At the HSE06 on r2SCAN geometries level, an O atom (bonded to 1 In, 1 Ga and 1 Zn; 3.85 Å from the defect) at interstitial H (charge -1; as a hydroxyl; nearest metals Ga at 2.4 Å, Zn at 2.5 Å, Zn at 2.9 Å, Zn at 2.9 Å and Ga at 3.1 Å) in amorphous InGaZnO4 (cooled at 3 K/ps) (remark: such values missed their lab check; a learned potential made the glass; metals trap two of the electrons, and in HSE06 such forms are almost never as stable as charge +1; the sign means little, as η is near 1) shows a NQCC C_Q for ¹⁷O of 4.08 MHz.